DFT results

[r2SCAN] 4H-SiC (space group P63mc), Ni on Si's site, 4H polytype, hexagonal (h) Si site, charge -1, 3 unpaired electrons: interatomic separation r(Ni-C) for the 4 C atoms closest to Ni = 1.98 Å, longitudinal force constant ΦL(Ni–C) for the 4 C atoms nearest to Ni = 6.7 eV/Å²